* CdBeTe2 in I-42d: phonons at Γ and the response to a field (r²SCAN) static permittivity entered in the AMSET transport calculation 10.0, polar phonon effective energy ħω_eff 23 meV
* La3Cu3Bi4 in I-43d: phonons at Γ and the response to a field (r²SCAN) static permittivity entered in the AMSET transport calculation 31.3, polar phonon effective energy ħω_eff 14 meV
* orthorhombic bismuth tantalate: phonons at Γ and the response to a field (r²SCAN) static permittivity entered in the AMSET transport calculation 60.8, polar phonon effective energy ħω_eff 65 meV
* Zn5Se4S in R3m: phonons at Γ and the response to a field (r²SCAN+rVV10) static permittivity entered in the AMSET transport calculation 9.2, polar phonon effective energy ħω_eff 33 meV
* Ag2ZnGeTe4 in I-4: phonons at Γ and the response to a field (r²SCAN) static permittivity entered in the AMSET transport calculation 13.9, polar phonon effective energy ħω_eff 19 meV
* CsAgTe3 in C2/c: phonons at Γ and the response to a field (r²SCAN+rVV10) static permittivity entered in the AMSET transport calculation 14.6, polar phonon effective energy ħω_eff 9 meV
* MgCdTeSe in R3m: phonons at Γ and the response to a field (r²SCAN+rVV10) static permittivity entered in the AMSET transport calculation 8.5, polar phonon effective energy ħω_eff 28 meV
* Ba3P14 in P21/c: phonons at Γ and the response to a field (r²SCAN) static permittivity entered in the AMSET transport calculation 12.4, polar phonon effective energy ħω_eff 13 meV
* SrCaTi2Ge2O10 in P2_1: phonons at Γ and the response to a field (r²SCAN) static permittivity entered in the AMSET transport calculation 28.4, polar phonon effective energy ħω_eff 74 meV
* RbInTe2 in I4/mcm: phonons at Γ and the response to a field (r²SCAN+rVV10) static permittivity entered in the AMSET transport calculation 9.4, polar phonon effective energy ħω_eff 18 meV
* LiCuGa2Te4 in I-4: phonons at Γ and the response to a field (r²SCAN) static permittivity entered in the AMSET transport calculation 11.1, polar phonon effective energy ħω_eff 25 meV
* CuBe2GaTe4 in I-4, temperature: 300, bands: hse06, carriers: holes, doping: 19: phonons at Γ and the response to a field (r²SCAN+rVV10) static permittivity entered in the AMSET transport calculation 10.3, polar phonon effective energy ħω_eff 31 meV
* TiGeO4 in Cmmm: phonons at Γ and the response to a field (r²SCAN) static permittivity entered in the AMSET transport calculation 56.1, polar phonon effective energy ħω_eff 85 meV
* Ag2GeS3 in Cmc2_1: phonons at Γ and the response to a field (r²SCAN) static permittivity entered in the AMSET transport calculation 10.3, polar phonon effective energy ħω_eff 27 meV
* Cd5TeS4 in I-4m2: phonons at Γ and the response to a field (r²SCAN) static permittivity entered in the AMSET transport calculation 9.8, polar phonon effective energy ħω_eff 32 meV
* AgZnGaSe3 in Cm: phonons at Γ and the response to a field (r²SCAN+rVV10) static permittivity entered in the AMSET transport calculation 10.3, polar phonon effective energy ħω_eff 28 meV